Calculated properties

At the LDA on r2SCAN+rVV10 geometries level, a wurtzite Al₀.₆₇Sc₀.₃₃N(0001) thin-film capacitor with its top and bottom Pt(111) electrodes shorted together (8 cation planes thick, ordered alloy with zigzag chains of the rarer cation, fcc Pt strained to fit the film, single domain, with In in place of all the outermost cations at its top interface, polarized away from the top interface) (remark: not checked against measurements; an interface reacted) shows an internal electric field along the film normal (positive along the polarization) of -2.3 MV/cm.
According to DFT-LDA, antipolar orthorhombic (Pbca) ZrO2 with uncompensated vacancies on 3.12% of the O sites (clamped to the polar phase's (111) plane at -2% biaxial strain, in its own lowest orientation, Zr32O62 cell) (remark: not checked against measurements) has an energy relative to the polar o-phase (Pca2_1) film of -23.2 meV per formula unit.
According to r2SCAN on r2SCAN+rVV10 geometries, 2H-MoTe₂:I (P63/mmc, [I] = 5.4×10²⁰ cm⁻³, 2.08% of Te sites) (layered bulk crystal, periodic neutral dopants, pristine r2SCAN+rVV10 cell, no SOC) (remark: the same calculation in HSE06 missed its lab check) has a theoretical doped-minus-undoped band gap difference using the host-like band edges of -0.027 eV.
According to PBEsol on HSE06 geometries, Ge on Zr's site next to Si on Zr's site in monoclinic ZrO2 (P21/c) (charge +1, spin 1/2, about C1 symmetry, nucleus: O with 3 Zr at 2.12 to 2.25 Å and 1 O at 2.14 Å, with the most spin) has an isotropic ¹⁷O HFCC of -53.1 MHz, an anisotropic part b of the ¹⁷O hyperfine interaction (A∥ = a_iso + 2b) of -77.0 MHz, an electric quadrupole interaction constant eQV_zz/h of O-17 of -6.81 MHz and a Voronoi spin population of the atom of 0.496 electrons.
At the RPBE//r2SCAN+rVV10 level, the etch step Br2(g) → Br (on 1 O) + Br (on 1 Sn) (Br2 breaking its Br-Br bond) on rutile-structured SnO₂ (110) surface without adsorbates (A_cell = 1.29 nm²) (remark: not checked against measurements; sensitive to the slab's thickness) shows an energy change on adsorption of the intact reactant (negative if bound) of -0.19 eV and a reaction energy ΔEr (product relative to isolated reactants) of -0.05 eV.
According to HSE, diffusion of the S_{Si}-V_{Si} complex in 3C-silicon carbide (path: the lowest for long-range travel, charge 0) (remark: not checked against measurements) has a lowest eigenvalue of the saddle-point elastic dipole tensor relative to the orientation-averaged ground state (positive for lattice expansion) of -10.8 eV, a second-largest eigenvalue of the migration dipole tensor P_sad − ⟨Pgs⟩, ground state averaged over its orientations, positive sign for dilation of 0.4 eV and a highest principal value of the activation elastic dipole tensor (saddle point minus orientation-averaged ground state, positive for expansion) of 16.3 eV.
At the HSE06 on r2SCAN geometries level, an O atom (bonded to 3 Ga; 3.80 Å from the defect) at interstitial H (charge -1; as a hydroxyl; nearest metals Ga at 2.2 Å, Zn at 2.4 Å, Zn at 2.5 Å, Ga at 2.5 Å and Zn at 2.6 Å) in amorphous phase of In-Ga-Zn-O with 1:2:1 cation stoichiometry (remark: such values missed their lab check; a learned potential made the glass; metals trap two of the electrons, and in HSE06 such forms are almost never as stable as charge +1; includes a lasting rearrangement of the glass) shows an oxygen-17 quadrupolar coupling C_Q of 6.16 MHz.
At the RPBE on rescaled rev-vdW-DF2 geometries level, near-surface F diffusion into the Si-terminated NiSi₂(111) slab (most weakly bound atom of a 9.8 atoms/nm² F adlayer (5 per cell), the rest remaining adsorbed, from its most stable subsurface site within 2.58 Å of the surface to its most stable site at a depth of 2.58–5.16 Å) (remark: not checked against measurements; a whole plane shifted sideways, so it may depend on the slab's size; not the effective barrier, as the route passes a lower minimum that would trap the atom) shows an energy of the saddle point relative to the starting site, without zero-point energy of 1.83 eV.
According to rev-vdW-DF2, the reaction MoO2I2* → MoO2I* + I* on Mo(321) precovered with 7.2 CO per nm² (1.11 nm² cell) (remark: this method missed its lab check on clean surfaces' barriers; the saddle has no imaginary mode on a rigid slab; the surface itself rearranges; the layer rearranges into a higher form than its reference, and a lower one may exist) has an apparent activation energy relative to the gas-phase reactant of -4.59 eV and a transition-state destabilization relative to the clean surface, both energies referenced to the gas (positive = less stable) of 2.28 eV.
According to r2SCAN on r2SCAN+rVV10 geometries, an N atom (in a molecule with no bond to the surface; bonded to 2 C and Zr; accepting an H bond from N; one of 3 alike) of intact adsorbed ZrCp(NMe2)3 on β-Si3N4(0001) with 6.0 NH2 and 6.0 NH per nm² (coverage 0.67 per nm²) has a ground-state Bader charge of N of -1.29 e, a Bader charge of N with the core hole (hole charge included) of -1.21 e and a screening electrons gained by the adsorbate with the core hole (Bader count, which overstates charge transfer) of 0.06.
According to rev-vdW-DF2, the reaction Zr(cyclo[C(CH2)CHCHCHCH])(MeCp)* → Zr(MeCp)* + cyclo[C(CH2)CHCHCHCH]* on Al-terminated D023-ZrAl3(110) (remark: this method missed its lab check; only an estimate, as no saddle converged) has a barrier height from the adsorbed reactant to the transition state of 0.79 eV.
At the r2SCAN+rVV10 level, the ligand transfer F* + CH3COOH → CH3COO* + HF, which hands CH3COO to a top Zr atom (originally bonded to 6 F) on ZrF₄(100) in the β phase (1.54 nm² slab cell) shows an O-Zr separation at the saddle point (bond formed in the reaction) of 2.06 Å, a H-F separation at the saddle point (bond formed in the reaction) of 0.95 Å, a H-O separation at the saddle point (bond broken in the reaction) of 2.18 Å and a lower bound for the TS imaginary mode (magnitude) of 418 cm-1.
At the HSE06 on r2SCAN geometries level, As_Ga at the As-core Lomer edge dislocation in GaAs (gallium arsenide) (No. 216) (Burgers vector 1/2⟨110⟩, line along ⟨110⟩, glide plane (001), core structure: 5/7 ring, one defect per 16.0 Å of line) (remark: the same calculation in r2SCAN missed its lab check in Si; a lower bound; the crystal between the cell's cores is strongly sheared) shows a dislocation binding energy (positive = attractive), EF at 47% of the gap above the VBM, charge 0 at the core and +1 in the bulk of 0.84 eV.
According to PBEsol on r2SCAN+rVV10 geometries, V_O at the 180° domain wall parallel to (010) in the polar orthorhombic Pca2₁ phase of HfO₂ (with the tetragonal pattern reversed and the polar layers in register, which is locally Pbca, at -2% biaxial strain across the polar axis, charge 0, defect at (0.25, 0.75, 0.25) of the non-polar parent's cell, 3-fold O site, one defect per 52 Å² of wall, wall moving with oxygen crossing the cation plane) (remark: not checked against measurements) has an energy barrier for the domain wall to step through the defect in the easier direction of 0.606 eV, an energy barrier for the domain wall to step through the defect in the harder direction of 0.684 eV, an Ea for domain-wall motion past the defect (overall, easy direction) of 0.789 eV, a largest overall uphill energy for the domain wall to get past the defect, harder of the two directions of 0.807 eV and a DW migration barrier, defect-free, same wall area of 0.724 eV.
According to r2SCAN+rVV10//rev-vdW-DF2, CH₃OH* dissociation to CH₃O* and H* on the Ir(211) surface at a Cp precoverage of 1.6 nm⁻² (slab cell with a surface area of 1.82 nm²) (remark: the same calculation in rev-vdW-DF2 missed its lab check on clean surfaces' barriers; the clean surface's cell may differ in width) has a transition-state destabilization relative to the clean surface, both energies referenced to the gas (positive = less stable) of 0.08 eV.
At the r2SCAN+rVV10 on rescaled r2SCAN geometries level, the bound O–vacancy pair, with the vacancy on the Si site, in NbSi₂ (niobium disilicide) (No. 180) (O in 1-fold Si coordination) (remark: not checked against measurements) shows a ZPE-uncorrected E_bind(O_i–vacancy) with attraction taken as positive of 1.68 eV and an Eb(O–vacancy) for interstitial O (positive = bound, incl. r²SCAN ZPE) of 1.70 eV.
According to r2SCAN+rVV10, the etch step (*Si)2SnCl2 + Cl2(g) → (*Si)SnCl3 + *SiCl (Cl2 breaking the Sn-Si back bond; once the site has reacted with 1 Cl2; Sn in place of the reacting Si atom) on dimerized Si(100)-(2×1) with one terminal Si-Cl bond per dimer atom (A_cell = 1.18 nm²) (remark: includes the strain of a crowded layer; its k-points omit Γ, so the gap may be too wide) has an E_HOMO − E_vac of the slab before reaction of -6.19 eV and a slab LUMO energy vs. vacuum before the reaction step of -4.85 eV.
At the RPBE//rev-vdW-DF2 level, F transfer from adsorbed SiHF to the Ni/Si-terminated NiSi(010) surface (unit cell with b < a < c) to give SiH* and F* (remark: not checked against measurements) shows a ΔE of reaction with adsorbates at infinite separation of -0.16 eV.
At the RPBE on r2SCAN geometries level, vacancy-mediated migration of Ca in NiAl (nickel monoaluminide) (No. 221) (substituting for Al, as a complex with a vacant Al site) (remark: not checked against measurements; in the lowest pair an atom of Ni has filled the Al vacancy and left its own site empty) shows a solute–vacancy binding enthalpy at 0 K (positive when the pair is bound) of 0.67 eV.
According to r2SCAN+rVV10, the reaction SiH2Cl2(g) → SiH2Cl* + Cl* (dissociative adsorption; SiH2Cl goes to the N atom and Cl to the Al atom) at two bonded surface atoms (bare Al and bare N) on clean AlN(11-20) (1.07 nm² cell) has a Δμz (outward), adsorbed-product state minus pre-step surface of -0.09 e Å.
At the r2SCAN+rVV10 level, the reaction Si-N + H2S → Si-SH + H-N of one molecule with one Si-N bond in H-containing amorphous SiOCN (11 at.% H, simulated as Si₄₀O₄₀N₁₈C₁₀H₁₄) (at one 1.74 Å bond picked for a low transition state, with the attacked Si bonded to 1 O, 1 N and 2 C, and the leaving N to 1 H and 2 Si at angles of 113° and 121° to the bond, with the molecule beside it, before it reacts) (remark: the glass is a bond-switching model) shows a Bader effective charge of the Si being attacked of 2.98 e, a leaving N Bader charge of -1.97 e, a net atomic charge of the molecule's S from Bader analysis of 0.08 e and an atoms-in-molecules (AIM) net charge of the transferred hydrogen of -0.03 e.
According to HISS, C on B's site in h-BN (P63/mmc) (net spin 0 μB at charge +1 and 1 μB at charge 0) has a configuration-coordinate difference ΔQ between the q = +1 and q = 0 equilibrium geometries of 0.70 amu^½ Å and a ΔR_max between charge states +1 and 0 of 0.14 Å.
At the r²SCAN level, an O atom (bonded to 2 In, 1 Ga and 1 Zn; 3.65 Å from the defect) at an O vacancy holding two H (charge +2; as one H on metal and a hydroxyl; the missing O was bonded to 3 In and 1 Zn; nearest metals In at 2.1 Å, In at 2.2 Å, Zn at 2.7 Å, In at 2.7 Å and Zn at 2.9 Å) in amorphous In-Ga-Zn oxide (In:Ga:Zn = 3:1:1) (remark: not checked against measurements; a learned potential made the glass; without the cell's charged background, about 0.2 eV higher per unit of positive charge; with the core hole its sign may differ) shows an initial-state O 1s core-level binding energy shift relative to the O average in the defect-free film of 0.36 eV and a ΔEB(O 1s, initial state) with respect to the same site in the defect-free cell of 0.15 eV.
According to rev-vdW-DF2//r2SCAN+rVV10, the reaction (O)2ZrCl2* + H2O → (O)2ZrCl(OH)* + HCl (co-reactant's ligand exchange; following O-H* + ZrCl4 → O-ZrCl3* + HCl and then O-H* + O-ZrCl3* → (O)2ZrCl2* + HCl; the grafted Zr is bonded to two O and one OH of the surface) on a-SiO₂ (4.1 OH/nm²) (A_cell = 1.45 nm²) (remark: not checked against measurements; one patch of a glass that a learned potential made) has a net energy change from isolated reactants to isolated products of 0.37 eV, a ΔE_rxn (separated reactants → separated products, best site found) of 0.24 eV, a net energy change for adsorption plus surface reaction, starting from separated reactants and excluding product desorption of -0.15 eV and an energy cost of releasing the product molecule from the surface into the gas phase of 0.52 eV.
According to r²SCAN, an O atom (bonded to 1 Ga and 2 Zn; 3.17 Å from the defect) at an O vacancy holding two H (charge +2; as one H on metal and a hydroxyl; the missing O was bonded to 1 Ga and 3 Zn; nearest metals Ga at 1.8 Å, Zn at 1.9 Å, Zn at 2.5 Å, Ga at 3.2 Å and Zn at 3.2 Å) in amorphous ternary oxide containing gallium and zinc in a mole ratio of 1 to 5 (remark: such values missed their lab check; a learned potential made the glass) has an oxygen-17 quadrupolar coupling C_Q of 3.82 MHz and a ηQ of 0.14.
At the RPBE//rev-vdW-DF2 level, the reaction Al(dmap)I2* → AlI2* + dmap* on Al/Cu-terminated θ-CuAl2(101) (dmap: 1-dimethylamino-2-propoxide) (remark: this method puts whole depositions too far uphill) shows a ΔE of reaction with adsorbates at infinite separation of -0.01 eV.
According to HSE, a defect pair of a Mg dopant on an Al site and a N dopant on an O site in α-alumina (charge -1, spin 1/2, about C1 symmetry, nucleus: Al with 1 N at 1.86 Å and 5 O at 1.86 to 2.01 Å, 1.86 Å from the atom with the most spin) (remark: the isotropic part lacks core polarization) has an isotropic hyperfine parameter a for ²⁷Al of -33.2 MHz and a ²⁷Al dipolar hyperfine coupling b (A∥ = a_iso + 2b) of 0.65 MHz.
According to r2SCAN on HSE06 geometries, a defect pair of a N dopant on an O site and a N dopant on an O site in MgO (magnesium oxide) (No. 225) (charge -1, spin 1/2, about D2h symmetry, nucleus: Mg with 1 N at 2.09 Å and 5 O at 2.12 to 2.14 Å, 2.09 Å from the atom with the most spin, mean of 4 alike) has a ²⁵Mg NQCC of -7.60 MHz and a Voronoi spin population of the atom of -0.002 electrons.
At the rev-vdW-DF2//r2SCAN+rVV10 level, the reaction Al(acac)* + F* + Sn(acac)2(g) → Al(acac)2* + SnF(acac)(g) at a top Al atom (originally bonded to 6 F) on six-coordinate site of α-AlF₃(01-12) (1.92 nm² slab cell) (remark: not checked against measurements; a state may be metastable) shows a reaction energy of ligand uptake of -0.16 eV.
According to r2SCAN+rVV10, W_5 supported on adsorbate-free hexagonal-phase La₂O₃(0001) (remark: this method missed its lab check; reactions weren't searched for, so a lower one may exist) has an energy of the surface-bond-breaking configuration relative to the lowest-energy intact configuration of 0.02 eV.
According to harmonic transition-state theory on RPBE//rev-vdW-DF2, *CH₃C(CH₂)O → *CH₂C(CH₂)O + *H over Pt(111) has a log10(k1/s⁻¹), forward step, T = 200 °C of 1.9, a log10(k1/s⁻¹), forward step, T = 300 °C of 3.7, a log10(k1/s⁻¹), forward step, T = 400 °C of 4.9 and a log10 of the backward rate constant in site⁻¹ s⁻¹ at 300 °C and unit coverages of 5.1.
According to LAK on r2SCAN geometries, an In atom (bonded to 6 O; 2.86 Å from the defect) at interstitial H (charge -1; as a hydroxyl; nearest metals Ga at 2.3 Å, Ga at 2.3 Å, Ga at 2.7 Å, In at 2.8 Å and In at 2.9 Å) in amorphous In-Ga-Zn oxide (In:Ga:Zn = 2:3:1) (remark: such values missed their lab check, which had only other elements; a learned potential made the glass; metals trap two of the electrons, and in HSE06 such forms are almost never as stable as charge +1) has a quadrupole coupling constant C_Q of ¹¹⁵In of -160 MHz.